First-principles data

[RPA+rSE@PBEsol//r2SCAN+rVV10] Mo(CO)₆ adsorbate on NH₂/NH-terminated β-Si₃N₄(0001) (6.0 NH₂ nm⁻², 6.0 NH nm⁻²), coverage 0.67 × 10¹⁴ cm⁻², molecular state (remark: not checked against measurements): adsorption energy (negative if bound) = -0.42 eV
[transition-state theory on rev-vdW-DF2//r2SCAN+rVV10] otherwise uncovered silicon (001) surface with 2×1 periodicity, reaction SiH2* → SiH* + H* (decomposition of an adsorbed fragment; the group's H moves to a surface Si atom that is two bonds from its site) bridging the two atoms of one dimer (Si and Ge), surface cell area 2.36 nm² (remark: r2SCAN+rVV10 missed its lab check on barriers; the path was followed in a higher electronic state): log10 of the rate constant in s⁻¹ at 400 °C = 6.6, log10 of the rate constant in s⁻¹ at 600 °C = 8.1, log10 of the rate constant in s⁻¹ at 800 °C = 9.1, log10 of the rate constant in s⁻¹ at 1000 °C = 9.7
[r2SCAN] a-InGaZnO₄ cooled at a rate of 3 × 10¹² K/s, Ga atom (bonded to 5 O; to 4 O without the defect; 2.34 Å from the defect) at interstitial H (charge +1; as a hydroxyl; nearest metals Ga at 2.3 Å, Ga at 2.7 Å, In at 2.8 Å, Zn at 2.9 Å and In at 3.0 Å) (remark: not checked against measurements; a learned potential made the glass; includes a lasting rearrangement of the glass; without the cell's charged background, about 0.2 eV higher per unit of positive charge; with the core hole its sign may differ): initial-state Ga 1s core-level binding energy shift relative to the Ga average in the defect-free film = 0.25 eV, initial-state chemical shift of the Ga 1s XPS binding energy from the same atom's defect-free value = 0.28 eV
[PBE0-D3(BJ)//ωB97X-D3(BJ)] gaseous BMe2(iPr), name: isopropyldimethylborane: ionisation energy (vertical) = 9.68 eV, adiabatic ionisation energy = 8.71 eV
[HSE06] N_O defect in a-In-Ga-Zn-O with a cation ratio of In:Ga:Zn = 3:1:2, O site, pre-defect bonds to In of 2.07/2.13/2.15 Å, EF = EC, vs. ½N₂ and ½O₂ (remark: a learned potential made the glass; not checked against measurements, and a related check on crystals missed; a single hole may be bound too weakly; one site in one model): E^f (q = 0) = 4.59 eV
[r2SCAN] stack of amorphous HfO2 on amorphous SiO2 (model 2), interface index 2 (remark: one small model of the interface; the same calculation in HSE06 missed its lab check): valence band offset, VBM of amorphous HfO₂ minus VBM of amorphous SiO₂ = 0.43 eV, E_CBM(a-SiO₂) − E_CBM(a-HfO₂) = 1.49 eV
[LDA] polar orthorhombic HfO₂ (space group 29) with cation-site Ca at 3.12% and compensating O vacancies on 1.56% of the O sublattice, Hf₃₁CaO₆₃ SQS (one configuration), (001) film strained biaxially by -2%, collective polarization reversal, anions crossing the cation planes, Pbcm-mediated (remark: not checked against measurements): polarization switching barrier = 144.9 meV per formula unit, energy of the switched state relative to the initial state, with the dopant sites unchanged = -0.2 meV per formula unit, c-axis spontaneous polarization, half the polarization change on switching = 66.0 μC cm⁻²
[r2SCAN] amorphous oxide with a metal composition of In:Ga:Zn = 2:1:2, O atom (bonded to 4 In and 1 Zn; 3.86 Å from the defect) at an O vacancy (charge 0; the missing O was bonded to 2 Ga and 1 Zn; nearest metals Ga at 1.4 Å, Ga at 1.7 Å, Zn at 2.0 Å, Zn at 3.0 Å and In at 3.2 Å) (remark: not checked against measurements; a learned potential made the glass; with the core hole its sign may differ): initial-state O 1s core-level binding energy shift relative to the O average in the defect-free film = -0.25 eV, initial-state chemical shift of the O 1s XPS binding energy from the same atom's defect-free value = -0.11 eV
[PBEsol ΔSCF on r2SCAN+rVV10 geometries] bare NiSi(010), in the setting Pnma, whose b is the shortest axis, C atom (bonded to 3 H and C; one of 3 alike) of intact adsorbed GaEt3, coverage 0.89 per nm² (remark: not checked against measurements; the thin slab distorts; the surface is metastable, as it has a lower form; partly dissociated, with a bond stretched by over 18%; at best metastable, as a reacted form is lower): binding-energy shift of the C 1s photoemission line, vacuum-referenced by adding the adsorbate-free surface's work function, relative to C attached to 3 H and one C in gas-phase GaEt3 = -1.48 eV
[rev-vdW-DF2] cyclopentadienyl adlayer on Al-terminated Al₃Ta(110), 1.4 nm² surface supercell (remark: not checked against measurements; a forced packing, past saturation): integral formation energy per adsorbate at 5.0 nm⁻², CH₄(g)/H₂(g) references = 5.95 eV
[HSE06 at r2SCAN's lattice] α-quartz SiO2 (P3221), C on Si's site next to interstitial H, charge -1, C1 symmetry, local vibrational mode: the highest of 6, mainly a stretch of C-H: harmonic vibrational wavenumber = 3032 cm-1
[r2SCAN] CoSi (No. 198), freestanding nanowire (growth direction [100], diameter 0.65 nm), 14 atoms/cell, cell formula Co₇Si₇, 300 K, I ∥ wire axis, site-projected within atomic spheres (remark: partly reconstructed from the ideal cut; magnetic here, unlike the bulk, perhaps spuriously; very sensitive to the Fermi level): G_undercoordinated/G_total (ballistic) = 91.0 %
[r2SCAN] Si, vacancy–H defect pair (V_Si–Hᵢ), charge +1, C3v symmetry, local vibrational mode: the highest of 2, mainly a stretch of Si-H: fraction of the mode's kinetic energy localized on the defect's H atom = 0.97, fractional contribution to the mode kinetic energy from a Si neighbour 1.48 Å away from the H of the defect = 0.03, angular deviation from ⟨111⟩ of the motion of the hydrogen atom in the defect = 0 °
[r2SCAN-D4//ωB97X-D3(BJ)] gaseous Mo(NtBu)2Me, name: bis(tert-butylimido)(methyl)molybdenum (remark: not checked against measurements): ionisation energy (vertical) = 6.74 eV, adiabatic ionisation energy = 6.39 eV, vertical electron affinity EA_v = 0.65 eV
[PBEsol (partly with r2SCAN force constants) + T-matrix and Boltzmann transport] alpha-BeO, F interstitial (Fᵢ), charge state -1, free-carrier scattering neglected, directionally averaged (remark: the same calculation in r2SCAN missed its lab check on dopants that give free carriers; the defect's scattering is probably a little low): number density of defects degrading the 300 K lattice thermal conductivity by 10% = 5e+18 per cm³, number density of defects degrading the 300 K lattice thermal conductivity by 50% = 6e+19 per cm³
[HSE06] C15 Al₂Sc (No. 227), DFT-r2SCAN optimised crystal structure: product of bulk resistivity and electron mean free path, ρ₀λ, for constant mean free path = 14.0 ×10⁻¹⁶ Ω m²
[r2SCAN] Al₃Sc (No. 221), unsupported 0.72-nm-thick nanosheet with (110) faces, made, 5 atomic layers thick, Al-terminated top and bottom, top side covered with 4.2 ordered O adatoms per nm² (remark: this method missed its lab check on elements' work functions): average work function of the top and bottom surfaces = 4.04 eV
[r2SCAN] coherent Ir(111)/Ru(0001) interface doped with O, substituting for Ir on the interface plane, one solute atom per 0.77 nm², matched at 1:1 surface cells, rotated by 0°, Ru strained by 0.5% and 0.5% (remark: not checked against measurements; an idealized interface, with no sites tried inside the Ru; the solute relaxes over 1 Å off that site): ΔE_seg (bulk Ir substitutional reference, negative = exothermic segregation) = -0.71 eV
[rev-vdW-DF2//r2SCAN+rVV10] amorphous Al2O3 with 7.2 OH per nm², reaction pyrrole → NC4H4* + H* (by N-H scission), 1.11 nm² cell (remark: not checked against measurements; one patch of a glass that a learned potential made; the slab has a lower form): ΔE, separated reactants → adsorbed products = 0.57 eV
[r2SCAN-D4//PBE0-D3(BJ)] the gas-phase reaction Ti(tBu)4 → Ti(tBu)3 + tBu: BDE at 298 K = 188.0 kJ mol⁻¹
[r2SCAN+rVV10] amorphous hydrogenated silicon carbonitride (a-SiCN:H) containing 21 at.% hydrogen (Si₄₆N₃₂C₂₆H₂₈ model), reaction Si-C + NH3 → Si-NH2 + H-C of one molecule with one Si-C bond, one site picked for a low-lying product, d(Si–C) = 1.91 Å, attacked Si bound to 2 N + 2 C, leaving C to 1 H + 3 Si, ∠Si–C–X = 84°, 114°, 122° (remark: barely checked against measurements; the glass is a bond-switching model; this glass's gap and easiest reactions may be those of defects; probably about 0.2 eV too low, to judge by coupled cluster on molecules): transition state energy ETS (referenced to the free gas and pristine glass) = 1.27 eV, activation barrier ΔE‡ referenced to the molecule's most stable precursor state at the bond = 0.74 eV
[harmonic transition-state theory on r2SCAN+rVV10//rev-vdW-DF2] elementary step CH₃F* + * → CH₃* + F* on Cu(111) (remark: the same calculation in rev-vdW-DF2 missed its lab check on barriers): base-10 logarithm of the forward reaction rate constant in s⁻¹ at 200 °C = 2.0, base-10 logarithm of the forward reaction rate constant in s⁻¹ at 300 °C = 4.0, base-10 logarithm of the forward reaction rate constant in s⁻¹ at 400 °C = 5.4, log10 of the reverse rate constant in s⁻¹ at 300 °C, per site at unit coverages = -1.6, log10 of the reactive uptake coefficient per gas-surface collision at T = 300 °C = -7.9
[TASK on r2SCAN+rVV10 geometries] a shorted capacitor of wurtzite AlN (0001) between Nb(110) electrodes, 8 cation planes thick, bcc Nb strained to fit the film, abrupt single-domain model (remark: the same calculation in r2SCAN+rVV10 missed its lab check; includes any change in the interface's bonding): electron barrier with polarization pointing away from the electrode minus that with it pointing toward the electrode = -0.63 eV
[RPBE on rescaled r2SCAN geometries] NbAs (I41md), free-standing 1.18 nm thick (001) film, 8 atomic layers, unlike faces with the top one Nb-terminated, with 8.3 N atoms/nm² adsorbed in an ordered layer on the top face, 300 K, current along the less conductive in-plane <100> axis (remark: not checked against measurements): G_ball/W = 4.92 G₀/nm, G_ballistic/A = 0.321 ×10¹⁵ S/m², area-normalized ballistic conductance relative to bulk = 6.01, conductivity ratio σ/σ_bulk assuming equal, constant relaxation times = 4.15, ballistic conductance ratio G/G_clean (same crystallographic direction) = 1.16